First-principles data

Calculations on Bi6Te5Se [#156] with GFN1-xTB (tight binding) yield a shear modulus (Hill average) of 25.49 GPa, a Young's modulus (Hill average) of 68.53 GPa, an elastic constant C11 of 112.6 GPa, an elastic constant C12 of 40.46 GPa, an elastic constant C13 of 66.65 GPa and an elastic constant C33 of 87.93 GPa.
With EAM (force field), we obtain for CuAl3 [#123] a shear modulus (Hill average) of 34.74 GPa, a Young's modulus (Hill average) of 92.92 GPa, an energy relative to the P-3m1 structure of -16.54 meV/atom, a Poisson's ratio (Hill average) of 0.338, a longitudinal speed of sound in a polycrystal of 6.058 km/s and a transverse speed of sound in a polycrystal of 3.000 km/s.